Simulation summary

heavily tin-doped GaN (P63mc, 6.25% of the nitrogen replaced, 2.7×10²¹ dopant atoms/cm³), periodic array of neutral dopants, at the undoped r2SCAN lattice, no spin-orbit coupling by TASK on r2SCAN geometries (remark: not checked against measurements) -> calculated ε̄_p(min) − EV of the in-gap Sn p level, minority spin 1.41 eV, calculated minority-spin Sn p gap-level bottom above the VBM 0.90 eV, calculated upper edge of the minority-spin tin p level in the band gap above the valence-band maximum 1.99 eV, occupation of the minority-spin Sn p level in the band gap 100 %, percentage of the minority-spin Sn p in-gap level residing on the Sn atom 35 %